Calculated properties

Formula & Space group & Theory & Remark & ΔH_mix relative to KHfO3 (C2/m) and KZrO3 (C2/m) [meV per atom] \\
\hline
K2HfZrO6 (potassium hafnium zirconium oxide) & Cm & AM05 & doubtful: it includes the strain energy of another functional's geometry & -0.046 \\